Calculated properties

According to r²SCAN+rVV10, C4H3N3O in Pna2_1 has an electrons per atom (filled shells, N 2p) of 3.4 and a band centre from the valence band top (filled shells, N 2p) of -5.19 eV.
At the r2SCAN meta-GGA level, Zn6HfSc5 in Cmmm shows an electrons per atom (filled shells, Sc 3d) of 2.1, a band centre from the Fermi level (filled shells, Sc 3d) of -1.57 eV, an electrons per atom (filled shells, Hf 5d) of 3.7, a band centre from the Fermi level (filled shells, Hf 5d) of -1.78 eV, an electrons per atom (filled shells, Zn 3d) of 9.9 and a band centre from the Fermi level (filled shells, Zn 3d) of -7.24 eV.
At the r2SCAN meta-GGA level, In3Co in Pnma shows an electrons per atom (filled shells, Co 3d) of 8.0, a band centre from the Fermi level (filled shells, Co 3d) of -1.60 eV, an electrons per atom (filled shells, In 5s) of 1.1, a band centre from the Fermi level (filled shells, In 5s) of -5.47 eV, an electrons per atom (filled shells, In 5p) of 2.0 and a band centre from the Fermi level (filled shells, In 5p) of -3.74 eV.
At the r2SCAN meta-GGA level, Ir3LaP2 in C2/m shows an electrons per atom (filled shells, La 5d) of 2.3, a band centre from the Fermi level (filled shells, La 5d) of -3.64 eV, an electrons per atom (filled shells, La 4f) of 0.3, a band centre from the Fermi level (filled shells, La 4f) of -2.34 eV, an electrons per atom (filled shells, Ir 5d) of 7.9 and a band centre from the Fermi level (filled shells, Ir 5d) of -3.45 eV.
At the r2SCAN meta-GGA level, YAg2Si2 in I4/mmm shows an electrons per atom (filled shells, Y 4d) of 2.2, a band centre from the Fermi level (filled shells, Y 4d) of -2.82 eV, an electrons per atom (filled shells, Ag 4d) of 9.7, a band centre from the Fermi level (filled shells, Ag 4d) of -5.86 eV, an electrons per atom (filled shells, Si 3p) of 3.3 and a band centre from the Fermi level (filled shells, Si 3p) of -3.69 eV.
According to r2SCAN meta-GGA, Mn2Al3Si2 in Cm has an electrons per atom (filled shells, Mn 3d) of 6.2, a band centre from the Fermi level (filled shells, Mn 3d) of -1.58 eV, an electrons per atom (filled shells, Al 3p) of 2.1, a band centre from the Fermi level (filled shells, Al 3p) of -4.12 eV, an electrons per atom (filled shells, Si 3p) of 2.8 and a band centre from the Fermi level (filled shells, Si 3p) of -4.77 eV.
According to r2SCAN meta-GGA, Ta2Pd9Te in P4/mmm has an electrons per atom (filled shells, Te 5p) of 4.2 and a band centre from the Fermi level (filled shells, Te 5p) of -4.26 eV.
According to r²SCAN+rVV10, CsKZnCl4 in P21/m has an electrons per atom (filled shells, Cs 5p) of 6.0, a band centre from the valence band top (filled shells, Cs 5p) of -6.08 eV, an electrons per atom (filled shells, K 3p) of 6.0, a band centre from the valence band top (filled shells, K 3p) of -11.45 eV, an electrons per atom (filled shells, Zn 3d) of 10 and a band centre from the valence band top (filled shells, Zn 3d) of -4.83 eV.
According to r2SCAN meta-GGA, In5IrPu in P4/mmm has an electrons per atom (filled shells, Pu 6d) of 2.7, a band centre from the Fermi level (filled shells, Pu 6d) of -2.89 eV, an electrons per atom (filled shells, Pu 5f) of 5.5, a band centre from the Fermi level (filled shells, Pu 5f) of -0.77 eV, an electrons per atom (filled shells, Ir 5d) of 8.1 and a band centre from the Fermi level (filled shells, Ir 5d) of -2.55 eV.
According to r2SCAN meta-GGA, SnAuPdRh in F-43m has an electrons per atom (filled shells, Rh 4d) of 8.6, a band centre from the Fermi level (filled shells, Rh 4d) of -2.21 eV, an electrons per atom (filled shells, Pd 4d) of 9.4, a band centre from the Fermi level (filled shells, Pd 4d) of -3.24 eV, an electrons per atom (filled shells, Au 5d) of 9.7 and a band centre from the Fermi level (filled shells, Au 5d) of -4.66 eV.
According to r2SCAN meta-GGA, In16Co3Zr4 in P4/mmm has an electrons per atom (filled shells, Zr 4d) of 3.2, a band centre from the Fermi level (filled shells, Zr 4d) of -2.29 eV, an electrons per atom (filled shells, Co 3d) of 8.1, a band centre from the Fermi level (filled shells, Co 3d) of -1.56 eV, an electrons per atom (filled shells, In 5s) of 1.0 and a band centre from the Fermi level (filled shells, In 5s) of -6.32 eV.
At the r2SCAN meta-GGA level, Ir2MgY3 in P4/mmm shows an electrons per atom (filled shells, Y 4d) of 2.2, a band centre from the Fermi level (filled shells, Y 4d) of -2.40 eV, an electrons per atom (filled shells, Ir 5d) of 8.1 and a band centre from the Fermi level (filled shells, Ir 5d) of -2.56 eV.